## W2GaSi3 (space group No. 99)
revTPSS results
density of states N(E) averaged over approximately E_F ± 0.4 eV: 0.318 states/eV per atom

## SrAu2In (space group No. 194), neutral point defect H_i, 32-atom supercell
r2SCAN meta-GGA results
density of states N(E) averaged over approximately E_F ± 0.4 eV: 0.413 states/eV per atom

## B2 VRu, point defect Sb_V, on 1 of 16 sublattice sites
r2SCAN meta-GGA results
remark: doubtful: the cells may be in different spin or electronic states, so their differences needn't come from the stated change
density of states N(E) averaged over approximately E_F ± 0.4 eV: 0.985 states/eV per atom

## Sc3Pd2Zn3 (space group P-62m), neutral Pd interstitial, 24-atom cell
r2SCAN meta-GGA results
density of states N(E) averaged over approximately E_F ± 0.4 eV: 0.642 states/eV per atom

## B1 TiC, point defect Re_Ti, x_Re = 6.25%
HSE06 hybrid DFT results
density of states N(E) averaged over approximately E_F ± 0.4 eV: 0.207 states/eV per atom

## HfTiAuCu (space group P4mm), Co substituting for Cu, 25% Co
r2SCAN meta-GGA results
density of states N(E) averaged over approximately E_F ± 0.4 eV: 0.682 states/eV per atom

## MnPt4Ni5 (space group No. 83), neutral point defect V_Pt, 30-atom supercell
DFT (PBEsol) results
density of states N(E) averaged over approximately E_F ± 0.4 eV: 1.385 states/eV per atom
spin polarisation near the Fermi level: -17.93 %
total magnetization of the cell: 22.25 μ_B
max. atomic spin moment m_s: 3.386 μ_B

## NbO (space group No. 221)
DFT-LDA results
density of states N(E) averaged over approximately E_F ± 0.4 eV: 0.411 states/eV per atom

## Nb5W (space group Cmmm)
HSE06 hybrid DFT results
density of states N(E) averaged over approximately E_F ± 0.4 eV: 1.029 states/eV per atom

## ordered Zr0.5Ti0.5Te2 (space group No. 10), point defect Mo_Zr, on 1 of 4 sublattice sites
rVV10 results
density of states N(E) averaged over approximately E_F ± 0.4 eV: 0.494 states/eV per atom
spin polarisation near the Fermi level: 5.22 %
total magnetization of the cell: 2.316 μ_B
max. atomic spin moment m_s: 1.555 μ_B

## CoSn2 (space group No. 140), point defect Ta_Sn, on 1 of 16 sublattice sites
HSE12s results
density of states N(E) averaged over approximately E_F ± 0.4 eV: 0.321 states/eV per atom

## PdNb2Se6 (space group No. 12)
r2SCAN meta-GGA results
density of states N(E) averaged over approximately E_F ± 0.4 eV: 0.187 states/eV per atom

## WTi2IrO8 (space group No. 35), neutral point defect V_Ti (site 2 of 2), 24-atom supercell
r2SCAN meta-GGA results
density of states N(E) averaged over approximately E_F ± 0.4 eV: 0.347 states/eV per atom

## BaPt2In (space group P63/mmc), Rb substituting for Ba, 1 in 8
WC results
density of states N(E) averaged over approximately E_F ± 0.4 eV: 0.409 states/eV per atom

## Hf4ZrSe6Te4 (space group No. 156), neutral point defect V_Te (site 3 of 4), 45-atom supercell
rVV10 results
density of states N(E) averaged over approximately E_F ± 0.4 eV: 0.333 states/eV per atom

## La2SbTe3 (space group No. 129)
SG4 results
remark: doubtful
density of states N(E) averaged over approximately E_F ± 0.4 eV: 0.265 states/eV per atom

## Ca2MgCu4Si3 (space group No. 115)
DFT (PBEsol) results
density of states N(E) averaged over approximately E_F ± 0.4 eV: 0.390 states/eV per atom

## Mg9La16Y2 (space group No. 8), dopants on mutually distant sites
HSE06 hybrid DFT results
density of states N(E) averaged over approximately E_F ± 0.4 eV: 0.957 states/eV per atom

## YPt2Ge2 (space group No. 67), point defect As_Ge (4-fold site), on 1 of 12 sublattice sites
HSE06 hybrid DFT results
density of states N(E) averaged over approximately E_F ± 0.4 eV: 0.417 states/eV per atom

## Zr5NiSb3 (space group No. 193), point defect Au_Ni, on 1 of 4 sublattice sites
AM05 results
density of states N(E) averaged over approximately E_F ± 0.4 eV: 0.663 states/eV per atom

## MgScTiS4 (space group No. 74), point defect Hf_Ti, on 1 of 4 sublattice sites
vdW-DF2 results
density of states N(E) averaged over approximately E_F ± 0.4 eV: 0.356 states/eV per atom
spin polarisation near the Fermi level: 65.20 %
total magnetization of the cell: 3.752 μ_B
max. atomic spin moment m_s: 0.975 μ_B

## ordered Hf0.5Ti1.5C (space group No. 194), neutral point defect N_i, 48-atom supercell
HISS results
density of states N(E) averaged over approximately E_F ± 0.4 eV: 0.370 states/eV per atom

## MgMnSn4 (space group Fmmm)
r2SCAN meta-GGA results
density of states N(E) averaged over approximately E_F ± 0.4 eV: 0.469 states/eV per atom
max. atomic spin moment m_s: 3.685 μ_B

## LaGa3 (space group No. 194), neutral point defect V_Ga, 24-atom supercell
vdW-DF3-opt2 results
density of states N(E) averaged over approximately E_F ± 0.4 eV: 0.417 states/eV per atom